Task: estimate the MS-B86bl result for ReTaGe in P-62m, hexagonal.
Answer: calculated band gap Eg 0.0 eV